First-principles data

Na2BiSbO6 (R3)
functional: PBE0@PBE
calculated smallest direct gap: 4.011 eV